- Sc₃RuCo₂Sn₃ (space group P6̄2m), (101̄0) face, 12.8 Å film: vdW-DF2 magnetization M 0.02 μB per atom